Crystal, Symmetry, Case, Method, Hydrolysis energy (forming AsH3) [eV per H₂O]
LaIn14As, "P4/mmm, #123", anion: As, r2SCAN+rVV10, -0.78